Simulation summary

1. bare monoclinic HfO2(001), surface Hf atom (bonded to 4 O, and to 2 F of the adsorbate; 0.8 Å below the adsorbate-free surface's top heavy atom) beside intact adsorbed SiF4, coverage 0.95 per nm²: r2SCAN on r2SCAN+rVV10 geometries (remark: the surface is metastable, as it has a lower form; at best metastable, as a reacted form is lower; a bond of the surface opens) ground-state partial charge on Hf from Bader analysis 2.57 e, net Bader charge of the core-ionized hafnium atom, core-hole charge included 2.74 e
2. bare hexagonal La2O3(0001), Hf atom (bonded to 4 N, and to O of the surface) of intact adsorbed Hf(NMe2)4, coverage 0.83 per nm²: r2SCAN on r2SCAN+rVV10 geometries (remark: a little less sure, as it converged slowly) net Bader charge of the core-ionized hafnium atom, core-hole charge included 2.41 e, gain in QTAIM electron population of the adsorbate due to the core hole (exaggerates the charge transfer) 0.24